DFT results

| compound | system | functional | e²qQ/h for ⁶⁹Ga [MHz] | net spin within the atom's Voronoi cell [electrons] |
|---|---|---|---|---|
| GaN | As-on-N substitution (As_N), charge +1, spin 1/2, about C1 symmetry, nucleus: Ga with 3 N at 1.92 to 1.93 Å and 1 As at 2.28 Å, 2.28 Å from the atom with the most spin | r2SCAN on HSE06 geometries | 13.4 | 0.003 |